Calculated properties

Task: estimate the r2SCAN+U+rVV10 result for monoclinic VCuKBr5 (C2/c, monoclinic).
Answer: electron band mass 2.90 m₀

Q: What does r2SCAN + spin-orbit coupling give for tetragonal Sn4CoMn (I4/m, tetragonal)?
A: The MAE per unit volume is -0.85 MJ/m³, the magnetocrystalline anisotropy (MCA) is -0.32 meV per magnetic atom and the magnetic polarization J (spin only) is 0.10 T.

Task: estimate the r2SCAN+U+rVV10 result for tetragonal MnCu2Br4 (I-42m, tetragonal).
Answer: energy above the convex hull 64 meV per atom and mass per unit volume 4.71 g/cc

Q: What does r2SCAN+rVV10 shifted to the HSE06 gap give for InAsS3 (Cmc21)?
A: The index of refraction for a-polarized light (589 nm) is 4.00, the refractive index along the b axis at 589 nm is 3.68 and the refractive index along the c axis at 589 nm is 3.64.